[DFT-r2SCAN] BP (space group No. 216), tensile axis ∥ [110], all other σij = 0 (remark: past the first instability in r2SCAN): shortest B-P distance (among the unstrained crystal's neighbours, at the highest stress) = 1.94 Å, longest B-P distance (among the unstrained crystal's neighbours, at the highest stress) = 2.28 Å